Compound  Symmetry  experiment  Theory  Result
monoclinic Ra(IO<sub>3</sub>)<sub>2</sub>  No. 15  -  DFT-PBE  V/N 20.9 Å3/atom
monoclinic MnScTiO<sub>4</sub>  No. 12  -  r2SCAN+U+rVV10  magnetic moment 0.00 μB/atom
HfBe2  P63/mmc  HfBe2 (P6/mmm): density 8.322 g/cm³ (X-ray density)  DFT-r2SCAN  D<sub>calc</sub> 8.56 g/cm³; formation energy ΔE<sub>cp</sub> relative to the most competing phases 100 meV/atom; energy of cohesion 4.75 eV atom⁻¹; N(E<sub>F</sub>) 0.47 per eV per atom
tetragonal Li<sub>2</sub>La<sub>2</sub>Sb<sub>3</sub>As  No. 107  -  DFT-PBE  formation energy per atom -0.94 eV atom⁻¹
monoclinic NaGaH<sub>3</sub>  No. 14  -  DFT-r2SCAN  formation energy per atom -0.18 eV atom⁻¹
monoclinic La<sub>2</sub>TaSbO<sub>8</sub>  No. 3  -  DFT-HSE06  calculated min. direct gap 5.10 eV; D<sub>calc</sub> 7.06 g/cm³; formation energy ΔE<sub>cp</sub> relative to the most competing phases 27 meV/atom
monoclinic Li<sub>2</sub>TiO<sub>3</sub> (lithium metatitanate)  No. 15  -  DFT-r2SCAN  anodic limit vs. Li 3.61 V; first-step Li extraction capacity 488 mAh/g; Li capacity of the first reduction step 81 mAh/g
Na3Sr(SO4)2F  Fmm2  -  DFT-PBEsol  formation energy per atom -2.14 eV atom⁻¹
rhombohedral Rh<sub>3</sub>PdSi<sub>4</sub>  No. 146  -  DFT-r2SCAN  D<sub>calc</sub> 8.38 g/cm³; formation energy ΔE<sub>cp</sub> relative to the most competing phases 83 meV/atom; energy of cohesion 5.57 eV atom⁻¹; N(E<sub>F</sub>) 0.32 per eV per atom
monoclinic Li<sub>2</sub>CuMn<sub>3</sub>O<sub>8</sub>  No. 8  -  DFT-r2SCAN  V/N 9.6 Å3/atom
trigonal LiAuI<sub>2</sub>  No. 154  -  r2SCAN with spin-orbit coupling  valence-band-edge spin splitting calculated with r²SCAN 3 meV; r2SCAN spin splitting at the conduction band minimum 3 meV; Rashba parameter at the conduction band minimum (r2SCAN) 0.12 eV Å; uniaxial spin fraction at the CB edge (r2SCAN) 42 %; r2SCAN overall share of conduction-band-edge spins along a single axis 42 %
orthorhombic Cs<sub>2</sub>LiLaSb<sub>2</sub>  No. 72  -  DFT-r2SCAN  D<sub>calc</sub> 4.23 g/cm³; energy of cohesion 2.87 eV atom⁻¹